Relaxed structures from a DFT study of an N vacancy near the interface of Al2SiO5 on GaN(0001)

They can include metastable forms and reference structures, such as a clean host or a free molecule. Learned potentials proposed many of the starting structures, and made any amorphous part.

A periodic cell (Al30Ga75H4N74O76Si15, charge -1), relaxed in r2SCAN:
274
Lattice="11.4785 0 0 -0.4415 11.47 0 0.5053 -0.5656 23.5528" pbc="T T T"
N 3.577 0.882 0.012
N 2.655 3.92 0.048
N 0.984 10.1 0.049
N 0.446 1.629 0.055
N 8.048 5.533 0.097
N 10.276 7.815 0.076
N 7.22 8.555 0.072
N 9.366 10.833 0.085
Ga 8.451 0.693 0.515
Ga 5.375 1.457 0.481
Ga 4.483 4.45 0.516
Ga 7.555 3.711 0.555
Ga 1.401 5.265 0.629
Ga 9.851 5.978 0.635
Ga 3.645 7.479 0.584
Ga 5.841 9.796 0.586
Ga 2.811 10.515 0.604
Ga 2.23 2.151 0.673
Ga 10.681 2.978 0.663
Ga 6.648 6.78 0.685
Ga 0.585 8.292 0.676
Ga 8.923 9.042 0.744
Ga -0.344 11.345 0.725
N 4.472 4.348 2.427
N 8.473 0.671 2.49
N 5.396 1.388 2.453
N 7.59 3.727 2.515
N 5.853 9.853 2.538
N 2.271 2.134 2.591
N 10.688 2.965 2.602
N 1.417 5.278 2.576
N 9.795 6.021 2.592
N 6.642 6.765 2.645
N 3.658 7.492 2.577
N 0.578 8.295 2.609
N 2.761 10.574 2.555
N -0.352 11.344 2.639
N 8.941 9.067 2.654
Ga 5.825 3.173 3.131
Ga 6.717 0.16 3.177
Ga 3.642 0.891 3.188
Ga 8.903 2.462 3.182
Ga 2.724 3.943 3.161
Ga 11.132 4.762 3.228
Ga 7.999 5.524 3.232
Ga 7.142 8.555 3.238
Ga 4.092 9.298 3.196
Ga 1.008 10.088 3.247
Ga 9.345 10.872 3.239
Ga 0.517 1.671 3.256
Ga 4.876 6.066 3.311
Ga 1.925 7.033 3.275
Ga 10.282 7.795 3.253
N 6.738 0.216 5.133
N 3.63 0.943 5.145
N 8.926 2.505 5.136
N 5.844 3.207 5.085
N 2.693 3.963 5.116
N 4.097 9.427 5.142
N 0.532 1.698 5.198
N 11.129 4.799 5.171
N 7.94 5.61 5.188
N 2.022 7.074 5.218
N 10.317 7.838 5.197
N 7.214 8.673 5.171
N 1.001 10.123 5.193
N 9.382 10.917 5.179
Ga 4.518 4.621 5.495
Ga 11.587 -0.084 5.835
Ga 8.496 0.722 5.791
Ga 5.39 1.471 5.769
Ga 2.312 2.215 5.802
Ga 10.695 3.004 5.784
Ga 7.573 3.783 5.756
Ga 1.458 5.299 5.784
Ga 9.767 6.067 5.785
Ga 0.638 8.326 5.836
Ga 8.967 9.12 5.808
Ga 5.859 9.91 5.794
Ga 2.766 10.635 5.821
Ga 6.494 6.971 5.856
Ga 3.936 7.598 5.862
N 4.522 4.59 7.592
N 8.513 0.716 7.745
N 5.388 1.496 7.72
N 10.709 3.002 7.738
N 7.612 3.764 7.715
N 1.446 5.305 7.737
N 9.845 6.063 7.73
N 11.586 -0.071 7.804
N 2.32 2.233 7.775
N 6.741 6.844 7.811
N 3.65 7.61 7.813
N 0.585 8.38 7.791
N 8.954 9.125 7.766
N 5.845 9.907 7.759
N 2.761 10.644 7.792
Ga 6.728 0.237 8.343
Ga 5.809 3.311 8.296
Ga 2.795 4.049 8.328
Ga 11.17 4.785 8.348
Ga 8.067 5.563 8.312
Ga 3.651 0.952 8.402
Ga 0.539 1.726 8.388
Ga 8.942 2.505 8.363
Ga 4.96 6.315 8.402
Ga 1.907 7.084 8.395
Ga 10.292 7.848 8.366
Ga 7.179 8.628 8.396
Ga 4.089 9.367 8.449
Ga 9.366 10.899 8.428
Ga 1.008 10.158 8.475
N 8.093 5.571 10.246
N 6.725 0.263 10.27
N 8.958 2.519 10.331
N 5.814 3.305 10.268
N 2.764 4.034 10.327
N 11.184 4.779 10.308
N 1.909 7.08 10.339
N 10.323 7.837 10.309
N 7.163 8.612 10.342
N 3.648 0.942 10.378
N 0.516 1.719 10.359
N 4.95 6.284 10.372
N 4.09 9.335 10.405
N 9.324 10.887 10.412
N 0.993 10.194 10.501
Ga 7.599 3.82 10.831
Ga 5.413 1.509 10.909
Ga 2.303 2.24 10.866
Ga 1.454 5.321 10.944
Ga 9.847 6.062 10.852
Ga 6.732 6.806 10.881
Ga 5.859 9.926 10.919
Ga 11.502 -0.038 11.048
Ga 8.454 0.746 10.96
Ga 10.708 3.032 10.968
Ga 4.511 4.536 11.034
Ga 0.596 8.344 10.954
Ga 8.935 9.048 11.023
Ga 3.655 7.551 11.117
Ga 2.829 10.624 11.12
H 9.086 8.695 12.503
O 6.004 10.418 12.627
O 2.246 2.119 12.738
O 7.572 3.855 12.686
O 9.806 5.698 12.705
O 6.851 6.431 12.674
O 8.364 1.119 12.836
O 5.46 1.851 12.777
O 0.966 8.201 12.775
O 11.098 0.395 12.908
O 11.111 3.179 12.885
O 4.165 4.191 12.908
O 1.205 5.474 12.858
O 3.581 7.114 12.905
O 3.306 10.466 12.893
Al 7.114 2.289 13.394
Al 0.629 1.8 13.505
Al 11.158 4.856 13.476
Al 8.197 5.45 13.491
Al 3.876 2.268 13.59
Al 2.157 6.69 13.787
Al 9.515 0.213 13.889
O 8.145 10.122 14.008
Si 6.458 10.113 14.103
Si 0.559 8.848 14.201
Al 6.361 7.067 14.274
Si 4.281 4.792 14.441
Si 2.878 10.826 14.385
O 10.503 8.92 14.503
O 1.337 10.239 14.451
O 3.473 0.927 14.65
O 8.137 7.061 14.615
O 5.949 8.675 14.61
O 5.563 5.627 14.845
Al 8.838 8.661 14.846
O 8.737 4.497 14.873
O 7.088 2.418 15.066
O 4.093 3.277 15.127
O 2.952 5.536 15.098
O 1.161 7.564 15.097
O 6.488 -0.266 15.188
O 0.797 1.726 15.18
O 11.193 5.26 15.256
O 9.733 0.769 15.479
O 3.553 10.297 15.848
Si 9.76 4.764 16.014
Al 0.098 6.76 16.437
O 8.616 9.263 16.415
Al 1.044 0.805 16.558
Si 6.651 2.434 16.562
Al 5.611 -0.365 16.666
Al 3.601 2.404 16.724
O 5.28 1.525 16.831
O 10.111 3.367 16.822
O 1.778 3.519 16.937
O 0.753 10.563 16.879
Al 9.479 1.402 17.02
Al 2.787 5.055 16.961
O 9.696 6.112 16.953
O 6.601 3.884 17.218
O 2.669 0.977 17.294
O 1.46 6.182 17.421
O 11.15 8.143 17.421
Al 2.649 10.641 17.398
O 7.74 1.573 17.497
Al 0.243 3.239 17.673
O 3.999 3.877 17.747
O 3.884 6.598 17.691
O 6.71 6.77 17.728
Si 8.136 9.703 17.837
O 6.52 10.122 17.77
O 11.309 1.388 17.868
Si 0.384 9.419 17.986
Al 8.43 6.721 18.228
O 2.021 9.054 18.206
O 4.201 10.808 18.228
O 9.346 -0.276 18.25
Si 5.319 6.881 18.518
Al 2.409 7.319 18.461
Al 5.554 4.058 18.593
O 8.444 8.434 18.81
O 11.315 4.093 19.13
Al 10.738 0.159 19.247
Al 5.427 10.043 19.226
O 11.235 10.204 19.214
O 9.177 2.513 19.33
O 8.824 5.284 19.259
O 4.957 8.287 19.259
Al 7.552 1.692 19.369
O 5.38 5.564 19.542
O 6.206 2.781 19.62
Si 9.756 4.049 19.624
O 7.077 0.051 19.979
O 2.047 6.942 20.059
O 10.668 0.882 20.907
O 5.336 9.986 21.091
O 1.738 -0.407 21.307
O 7.702 1.972 21.296
O 1.397 2.533 21.285
O 10.11 3.759 21.254
O 2.303 4.701 21.292
O 9.371 7.272 21.312
O 6.34 7.469 21.349
O 8.028 9.804 21.346
O 4.606 2.63 21.382
O 2.919 9.008 21.376
Si 6.252 2.912 21.484
O 6.711 4.456 21.476
Al 5.666 5.842 21.51
O 0.247 5.989 21.466
Si 2.42 6.327 21.498
O 4.047 6.646 21.487
O 0.218 8.616 21.457
Si 6.748 10.756 21.485
Al 9.445 2.106 21.582
Al 0.441 4.206 21.572
Al 4.599 8.401 21.561
Al 7.914 8.094 21.729
Al 0.822 0.958 21.758
Al 3.029 3.177 21.762
Si 1.508 9.556 21.829
Si 10.857 7.283 21.872
H 4.028 0.301 22.545
H 8.498 5.002 22.63
H 9.873 10.187 22.619
N 7.176 -0.378 23.25
N 6.32 2.641 23.365
N 2.312 6.489 23.37
N 9.458 1.903 23.454
N 11.667 4.143 23.512
N 5.459 5.668 23.509
N 4.623 8.689 23.515

A periodic cell (Al30Ga75H4N74O76Si15, net moment 1 μB), relaxed in r2SCAN:
274
Lattice="11.4785 0 0 -0.4415 11.47 0 0.5053 -0.5656 23.5528" pbc="T T T"
N 3.604 0.927 0.043
N 7.26 8.633 0.02
N 1.015 10.142 0.043
N 0.488 1.672 0.063
N 2.724 3.973 0.102
N 8.104 5.553 0.053
N 10.303 7.854 0.059
N 9.401 10.887 0.071
Ga 8.471 0.733 0.498
Ga 5.398 1.509 0.51
Ga 7.587 3.742 0.55
Ga 4.533 4.541 0.602
Ga 1.436 5.299 0.638
Ga 9.899 6.012 0.604
Ga 6.735 6.843 0.576
Ga 3.667 7.534 0.551
Ga 5.864 9.845 0.561
Ga 2.837 10.556 0.604
Ga 2.262 2.199 0.699
Ga 10.7 3.007 0.65
Ga 0.606 8.337 0.657
Ga 8.958 9.094 0.71
Ga -0.311 11.387 0.72
N 8.479 0.693 2.48
N 5.403 1.469 2.494
N 7.604 3.748 2.516
N 6.804 6.84 2.518
N 5.857 9.892 2.528
N 2.31 2.199 2.622
N 10.698 2.98 2.596
N 4.533 4.55 2.594
N 1.44 5.294 2.586
N 9.855 6.043 2.56
N 3.658 7.544 2.566
N 0.588 8.332 2.589
N 8.978 9.115 2.625
N 2.778 10.611 2.569
N -0.326 11.384 2.637
Ga 6.719 0.2 3.172
Ga 3.655 0.923 3.207
Ga 8.914 2.473 3.175
Ga 5.836 3.255 3.187
Ga 2.765 4.007 3.207
Ga 11.155 4.767 3.217
Ga 8.078 5.53 3.162
Ga 5.061 6.335 3.208
Ga 1.905 7.055 3.238
Ga 10.294 7.821 3.225
Ga 7.187 8.619 3.184
Ga 4.098 9.328 3.198
Ga 1.018 10.115 3.241
Ga 9.366 10.909 3.224
Ga 0.54 1.706 3.255
N 6.696 0.199 5.135
N 8.899 2.466 5.132
N 5.779 3.304 5.148
N 8.044 5.525 5.119
N 7.164 8.619 5.135
N 3.628 0.903 5.165
N 0.525 1.688 5.2
N 2.705 3.963 5.158
N 11.121 4.753 5.161
N 1.846 7.043 5.178
N 10.267 7.829 5.172
N 4.073 9.258 5.163
N 0.989 10.114 5.189
N 9.36 10.895 5.169
Ga 6.643 6.798 5.635
Ga 11.569 -0.096 5.833
Ga 8.469 0.688 5.792
Ga 5.371 1.487 5.784
Ga 2.301 2.184 5.819
Ga 10.669 2.971 5.788
Ga 7.572 3.749 5.764
Ga 4.418 4.619 5.819
Ga 1.406 5.255 5.8
Ga 9.805 6.042 5.774
Ga 3.649 7.415 5.825
Ga 0.553 8.337 5.831
Ga 8.926 9.1 5.79
Ga 5.816 9.862 5.782
Ga 2.764 10.575 5.827
N 6.656 6.783 7.636
N 8.483 0.681 7.743
N 5.367 1.457 7.73
N 10.68 2.968 7.739
N 7.583 3.727 7.717
N 1.414 5.264 7.749
N 9.809 6.035 7.716
N 8.915 9.085 7.743
N 5.809 9.866 7.734
N 11.553 -0.108 7.8
N 2.288 2.191 7.789
N 4.479 4.495 7.769
N 3.627 7.553 7.77
N 0.555 8.348 7.785
N 2.736 10.604 7.79
Ga 6.702 0.19 8.34
Ga 8.017 5.538 8.277
Ga 7.13 8.56 8.323
Ga 3.627 0.912 8.414
Ga 0.504 1.686 8.398
Ga 8.918 2.469 8.373
Ga 5.808 3.238 8.368
Ga 2.724 3.992 8.409
Ga 11.128 4.752 8.36
Ga 4.926 6.27 8.413
Ga 1.868 7.045 8.402
Ga 10.258 7.818 8.364
Ga 4.058 9.32 8.428
Ga 9.331 10.858 8.425
Ga 0.978 10.128 8.478
N 8.049 5.547 10.213
N 6.695 0.218 10.265
N 8.93 2.484 10.335
N 5.8 3.255 10.316
N 11.147 4.748 10.312
N 1.879 7.044 10.334
N 10.29 7.808 10.303
N 7.124 8.553 10.269
N 3.623 0.905 10.387
N 0.484 1.684 10.364
N 2.719 3.995 10.376
N 4.924 6.251 10.37
N 4.055 9.29 10.382
N 9.291 10.848 10.406
N 0.965 10.162 10.497
Ga 7.582 3.793 10.847
Ga 9.807 6.034 10.846
Ga 5.389 1.456 10.941
Ga 2.27 2.193 10.893
Ga 6.702 6.774 10.889
Ga 5.833 9.871 10.884
Ga 8.421 0.706 10.962
Ga 10.68 2.998 10.981
Ga 4.484 4.497 11.047
Ga 1.412 5.292 10.97
Ga 0.565 8.314 10.953
Ga 8.883 9.007 10.996
Ga 11.469 -0.074 11.053
Ga 3.625 7.516 11.119
Ga 2.804 10.582 11.123
H 8.962 8.641 12.477
O 6.02 10.317 12.596
O 7.559 3.833 12.698
O 9.776 5.674 12.696
O 6.831 6.412 12.677
O 8.332 1.08 12.833
O 5.442 1.809 12.802
O 2.219 2.083 12.756
O 0.951 8.175 12.763
O 11.072 0.368 12.909
O 11.084 3.154 12.889
O 4.147 4.156 12.919
O 1.17 5.45 12.872
O 3.558 7.073 12.899
O 3.306 10.431 12.889
Al 7.098 2.262 13.408
Al 0.599 1.774 13.52
Al 11.12 4.831 13.492
Al 8.178 5.43 13.505
Al 3.853 2.236 13.608
Al 2.14 6.655 13.797
Al 9.49 0.18 13.887
O 8.128 10.09 14.028
Si 6.44 10.074 14.095
Si 0.542 8.822 14.189
Al 6.341 7.045 14.284
Si 4.27 4.762 14.45
O 1.324 10.209 14.441
Si 2.866 10.793 14.382
O 10.482 8.888 14.474
O 8.116 7.034 14.622
O 5.928 8.65 14.638
O 3.45 0.891 14.651
O 5.556 5.595 14.845
O 8.753 4.478 14.873
Al 8.826 8.631 14.859
O 6.455 -0.275 15.146
O 7.104 2.408 15.079
O 4.081 3.25 15.141
O 2.945 5.515 15.106
O 1.147 7.544 15.092
O 0.773 1.728 15.195
O 11.189 5.247 15.27
O 9.715 0.753 15.466
O 3.545 10.274 15.846
Si 9.756 4.758 16.031
Al 0.095 6.756 16.444
O 8.631 9.222 16.437
Al 5.607 -0.368 16.646
Al 1.06 0.821 16.574
Si 6.669 2.447 16.575
O 5.302 1.528 16.842
Al 3.619 2.408 16.756
O 10.1 3.366 16.852
O 0.755 10.575 16.879
Al 9.49 1.379 17.009
O 1.778 3.515 16.965
Al 2.781 5.053 16.97
O 9.69 6.115 16.959
O 6.607 3.901 17.219
O 2.684 0.981 17.305
O 1.464 6.186 17.427
O 11.153 8.147 17.419
Al 2.653 10.639 17.396
O 7.774 1.617 17.525
Al 11.716 3.244 17.692
O 3.894 6.622 17.693
O 6.713 6.792 17.73
O 4.008 3.895 17.755
Si 8.143 9.709 17.842
O 6.531 10.143 17.756
O 11.307 1.394 17.881
Si 0.387 9.426 17.982
O 9.363 -0.272 18.239
Al 8.432 6.745 18.233
O 2.022 9.061 18.203
O 4.209 10.813 18.215
Si 5.324 6.912 18.522
Al 2.415 7.331 18.455
Al 5.564 4.091 18.596
O 8.431 8.454 18.843
O 11.319 4.111 19.144
Al 5.444 10.078 19.219
O 11.241 10.202 19.218
Al 10.749 0.158 19.256
O 8.829 5.317 19.279
O 4.973 8.316 19.278
Al 7.541 1.736 19.381
O 9.167 2.548 19.447
O 6.205 2.827 19.64
O 5.389 5.596 19.55
Si 9.768 4.095 19.659
O 7.082 0.092 19.959
O 2.084 6.96 20.06
O 10.695 0.909 20.907
O 5.363 10.03 21.088
O 1.761 -0.367 21.302
O 7.672 1.973 21.348
O 1.435 2.572 21.312
O 10.139 3.814 21.286
O 2.349 4.729 21.32
O 9.409 7.319 21.29
O 6.376 7.503 21.337
O 8.056 9.886 21.332
O 4.623 2.602 21.424
O 0.257 8.65 21.45
O 2.947 9.048 21.363
Al 9.446 2.146 21.539
Si 6.25 2.937 21.519
O 6.711 4.479 21.498
Al 5.69 5.881 21.497
O 0.291 6.021 21.47
Si 2.446 6.356 21.503
O 4.074 6.686 21.506
Al 4.626 8.442 21.532
Si 6.762 10.822 21.478
Al 0.479 4.234 21.578
Al 7.951 8.164 21.669
Al 0.847 0.995 21.759
Al 3.069 3.206 21.806
Si 1.54 9.598 21.819
Si 10.893 7.321 21.854
H 4.061 0.361 22.575
H 8.587 4.983 22.585
H 9.913 10.25 22.605
N 7.188 -0.328 23.256
N 9.481 1.94 23.433
N 6.327 2.705 23.43
N 2.338 6.525 23.379
N 11.714 4.171 23.515
N 5.502 5.726 23.524
N 4.645 8.738 23.503

A periodic cell (Al30Ga75H4N74O76Si15, net moment 1 μB), relaxed in r2SCAN:
274
Lattice="11.4785 0 0 -0.4415 11.47 0 0.5053 -0.5656 23.5528" pbc="T T T"
N 3.579 0.944 0.032
N 0.985 10.147 0.035
N 0.465 1.673 0.068
N 2.695 3.982 0.096
N 8.056 5.566 0.097
N 10.268 7.854 0.065
N 7.222 8.603 0.056
N 9.372 10.874 0.086
Ga 8.452 0.732 0.502
Ga 5.378 1.508 0.5
Ga 3.613 7.559 0.499
Ga 7.567 3.739 0.556
Ga 4.503 4.543 0.601
Ga 1.409 5.309 0.633
Ga 9.864 6.013 0.615
Ga 6.667 6.831 0.649
Ga 5.838 9.841 0.562
Ga 2.808 10.572 0.582
Ga 2.239 2.212 0.701
Ga 10.68 3.013 0.652
Ga 0.572 8.344 0.652
Ga 8.92 9.083 0.734
Ga -0.339 11.388 0.722
N 8.467 0.69 2.483
N 5.394 1.459 2.481
N 7.6 3.74 2.52
N 3.557 7.617 2.474
N 5.84 9.885 2.528
N 2.742 10.645 2.545
N 2.295 2.218 2.628
N 10.688 2.985 2.597
N 4.516 4.545 2.592
N 1.422 5.302 2.584
N 9.813 6.042 2.573
N 6.677 6.802 2.622
N 0.536 8.348 2.584
N -0.355 11.389 2.641
N 8.922 9.096 2.652
Ga 6.711 0.191 3.171
Ga 3.642 0.941 3.198
Ga 8.912 2.466 3.179
Ga 5.836 3.242 3.169
Ga 2.761 4.023 3.22
Ga 11.139 4.772 3.218
Ga 8.034 5.523 3.19
Ga 4.86 6.372 3.216
Ga 1.856 7.078 3.217
Ga 10.259 7.818 3.236
Ga 7.132 8.584 3.23
Ga 4.063 9.368 3.159
Ga 0.996 10.125 3.233
Ga 9.342 10.895 3.231
Ga 0.531 1.711 3.256
N 6.733 0.157 5.133
N 8.949 2.44 5.135
N 5.871 3.195 5.12
N 8.082 5.491 5.141
N 4.07 9.368 5.123
N 3.641 0.933 5.157
N 0.568 1.7 5.202
N 2.833 4.035 5.179
N 11.171 4.75 5.164
N 1.859 7.065 5.162
N 10.27 7.82 5.182
N 7.117 8.505 5.182
N 0.99 10.122 5.18
N 9.362 10.862 5.177
Ga 3.685 7.532 5.667
Ga 11.577 -0.092 5.829
Ga 8.492 0.672 5.798
Ga 5.404 1.434 5.781
Ga 2.35 2.233 5.816
Ga 10.707 2.971 5.792
Ga 7.626 3.71 5.771
Ga 4.653 4.569 5.809
Ga 1.463 5.271 5.795
Ga 9.839 6.026 5.781
Ga 6.649 6.658 5.805
Ga 0.558 8.346 5.827
Ga 8.904 9.061 5.8
Ga 5.832 9.838 5.787
Ga 2.753 10.62 5.818
N 8.508 0.674 7.748
N 5.394 1.448 7.729
N 10.71 2.968 7.743
N 7.617 3.717 7.727
N 1.45 5.264 7.742
N 9.844 6.026 7.724
N 3.678 7.532 7.664
N 5.838 9.856 7.74
N 11.575 -0.105 7.795
N 2.32 2.195 7.784
N 4.518 4.494 7.761
N 6.72 6.783 7.755
N 0.582 8.348 7.779
N 8.94 9.08 7.752
N 2.758 10.602 7.781
Ga 6.726 0.182 8.345
Ga 8.07 5.515 8.321
Ga 3.654 0.909 8.412
Ga 0.536 1.687 8.393
Ga 8.951 2.459 8.38
Ga 5.841 3.229 8.375
Ga 2.764 3.994 8.397
Ga 11.167 4.751 8.361
Ga 4.956 6.268 8.413
Ga 1.918 7.048 8.362
Ga 10.287 7.811 8.366
Ga 7.165 8.569 8.365
Ga 4.081 9.301 8.396
Ga 9.359 10.853 8.426
Ga 1 10.129 8.47
N 8.087 5.535 10.246
N 6.721 0.214 10.269
N 8.961 2.478 10.341
N 5.828 3.251 10.32
N 11.18 4.746 10.312
N 1.916 7.047 10.305
N 10.318 7.802 10.303
N 7.155 8.558 10.306
N 3.649 0.902 10.383
N 0.514 1.681 10.36
N 2.751 3.995 10.368
N 4.946 6.251 10.369
N 4.078 9.281 10.358
N 9.319 10.844 10.409
N 0.989 10.161 10.485
Ga 5.414 1.451 10.943
Ga 2.298 2.194 10.887
Ga 7.611 3.781 10.861
Ga 9.843 6.03 10.861
Ga 6.728 6.769 10.893
Ga 0.597 8.31 10.934
Ga 5.85 9.87 10.89
Ga 8.448 0.701 10.966
Ga 10.711 2.996 10.979
Ga 4.511 4.496 11.049
Ga 1.446 5.295 10.956
Ga 8.92 9.005 11.012
Ga 11.496 -0.075 11.051
Ga 3.65 7.516 11.116
Ga 2.827 10.575 11.106
H 9.024 8.632 12.49
O 6.009 10.333 12.602
O 2.24 2.085 12.749
O 7.58 3.823 12.709
O 9.8 5.669 12.708
O 6.844 6.399 12.682
O 0.963 8.172 12.748
O 8.352 1.078 12.835
O 5.461 1.807 12.803
O 11.094 0.366 12.906
O 11.108 3.151 12.887
O 4.168 4.155 12.921
O 1.194 5.45 12.861
O 3.575 7.075 12.896
O 3.31 10.415 12.876
Al 7.117 2.254 13.415
Al 0.623 1.772 13.516
Al 11.15 4.827 13.49
Al 8.196 5.425 13.51
Al 3.872 2.232 13.604
Al 2.159 6.651 13.793
Al 9.511 0.178 13.887
O 8.142 10.089 14.007
Si 6.454 10.075 14.091
Si 0.555 8.816 14.176
Al 6.355 7.04 14.287
O 1.337 10.201 14.435
Si 2.878 10.783 14.37
Si 4.283 4.758 14.453
O 10.497 8.883 14.472
O 3.468 0.881 14.637
O 8.132 7.033 14.621
O 5.945 8.648 14.629
Al 8.838 8.632 14.848
O 8.751 4.477 14.889
O 5.564 5.595 14.854
O 6.478 -0.278 15.149
O 7.117 2.403 15.085
O 4.09 3.244 15.14
O 2.952 5.507 15.103
O 1.159 7.538 15.078
O 0.793 1.733 15.19
O 11.195 5.245 15.267
O 9.73 0.755 15.466
O 3.557 10.27 15.837
Si 9.764 4.758 16.035
Al 0.096 6.761 16.431
O 8.629 9.239 16.417
Al 5.617 -0.371 16.641
Al 1.07 0.842 16.58
Si 6.681 2.447 16.58
O 5.315 1.526 16.841
Al 3.642 2.405 16.756
O 10.106 3.373 16.867
O 0.762 10.593 16.873
Al 9.496 1.368 17.013
O 1.765 3.52 16.983
Al 2.776 5.05 16.969
O 9.699 6.118 16.96
O 6.611 3.901 17.224
O 2.699 0.987 17.301
O 1.46 6.189 17.418
O 11.158 8.162 17.393
Al 2.66 10.643 17.384
O 7.781 1.617 17.532
Al 11.711 3.254 17.722
O 4.011 3.896 17.748
O 3.889 6.623 17.691
O 6.708 6.795 17.732
Si 8.15 9.71 17.829
O 6.536 10.142 17.753
O 11.312 1.4 17.891
Si 0.39 9.435 17.966
O 9.372 -0.272 18.23
Al 8.43 6.746 18.227
O 2.025 9.066 18.187
O 4.214 10.815 18.206
Al 2.407 7.336 18.443
Si 5.317 6.912 18.521
Al 5.563 4.095 18.596
O 8.444 8.455 18.823
O 11.311 4.112 19.181
Al 5.446 10.076 19.211
O 11.244 10.201 19.208
Al 10.751 0.156 19.259
O 8.816 5.319 19.273
O 4.963 8.317 19.277
Al 7.534 1.738 19.39
O 9.156 2.553 19.46
O 6.192 2.826 19.641
O 5.378 5.598 19.55
Si 9.749 4.1 19.673
O 7.106 0.085 19.963
O 2.054 6.968 20.044
O 10.674 0.908 20.91
O 5.343 10.041 21.072
O 1.731 -0.362 21.298
O 1.41 2.575 21.316
O 10.105 3.825 21.303
O 2.319 4.732 21.305
O 9.374 7.301 21.302
O 6.344 7.505 21.344
O 2.915 9.055 21.349
O 7.651 1.982 21.354
O 4.603 2.62 21.421
O 8.033 9.854 21.354
Al 9.425 2.149 21.543
Si 6.232 2.945 21.522
O 6.691 4.488 21.503
Al 5.659 5.883 21.504
O 0.269 6.03 21.467
Si 2.404 6.362 21.488
O 4.039 6.691 21.498
Al 4.598 8.452 21.51
O 0.219 8.654 21.452
Si 6.752 10.809 21.48
Al 0.451 4.239 21.569
Al 7.919 8.137 21.706
Al 0.823 0.999 21.766
Al 3.044 3.216 21.801
Si 1.507 9.6 21.811
Si 10.86 7.321 21.86
H 4.034 0.388 22.564
H 8.51 5.021 22.629
H 9.884 10.226 22.62
N 7.171 -0.331 23.254
N 9.461 1.94 23.437
N 6.304 2.71 23.433
N 2.294 6.534 23.356
N 11.684 4.179 23.516
N 5.458 5.732 23.527
N 4.622 8.762 23.475
